compound; system; theory; mean length of the C-Ru bonds to the surface [Å]; mean length of the N-Ru bonds to the surface [Å]; mean Bader charge of a molecule's largest adsorbed fragment [e]; change in the cell's dipole moment from the uninhibited surface (positive if its positive end points outward) [e Å]
bare ruthenium(0001); inhibitor layer of (dimethylamino)dimethyl(octyl)silane (bound by SiMe2(nOct)(NMe2) → SiC12H28N* + ½ H2), in-plane cell area 1.57 nm², areal density of 0.6 molecules/nm²; r²SCAN+rVV10; 2.25; 2.29; -0.38; 1.07